DFT results

According to DFT-LDA, Ti,C-codoped wurtzite Al0.75Sc0.25N with 8.33% of the cation sites occupied by Ti and 8.33% of the anion sites by C (no applied stress, one SQS realization with cell contents Al32Sc12Ti4C4N44) (remark: the same calculation in r2SCAN+rVV10 missed its lab check) has an electromechanical coupling coefficient k_t² of 24.0 %.
According to HSE06 hybrid DFT, Ti,C-codoped wurtzite AlN with 2.08% of the cation sites occupied by Ti and 2.08% of the anion sites by C (no applied stress, one SQS realization with cell contents Al47TiCN47) (remark: the same calculation in r2SCAN+rVV10 missed its lab check) has an electromechanical coupling coefficient k_t² of 7.1 %.
At the r2SCAN+rVV10 level, GaN (wurtzite), Lu content 41.7% of cation sites (no applied stress, one SQS realization with cell contents Ga28Lu20N48) (remark: not checked against measurements) shows an electromechanical coupling coefficient k_t² of 13.4 %.
According to HSE06 hybrid DFT, wurtzite AlN with Ga on 66.7% of the cation sites (stress-free, one quasi-random Ga32Al16N48 cell) (remark: the same calculation in r2SCAN+rVV10 missed its lab check) has an electromechanical coupling coefficient k_t² of 2.6 %.
At the DFT-LDA level, wz-AlN:La (16.7 at.% of cations) with La in unbroken [0001] columns (supercell of Al40La8N48, σij = 0 for all components) (remark: the same calculation in r2SCAN+rVV10 missed its lab check) shows an electromechanical coupling coefficient k_t² of 2.7 %.
According to DFT-LDA, wurtzite AlN with 12.5% Ca and 12.5% Hf on the cation sublattice (no applied stress, one SQS realization with cell contents Al36Ca6Hf6N48) (remark: the same calculation in r2SCAN+rVV10 missed its lab check) has an electromechanical coupling coefficient k_t² of 15.9 %.
According to r2SCAN+rVV10, wurtzite GaN with In on 33.3% of the cation sites ((0001) film at -3% biaxial strain, one quasi-random Ga32In16N48 cell) (remark: not checked against measurements) has an electromechanical coupling coefficient k_t² of 0.9 %.
At the DFT (PBEsol) level, wurtzite Al0.75Sc0.25N with B on 8.33% of the cation sites (stress-free, one quasi-random Al32Sc12B4N48 cell) (remark: the same calculation in r2SCAN+rVV10 missed its lab check) shows an electromechanical coupling coefficient k_t² of 18.2 %.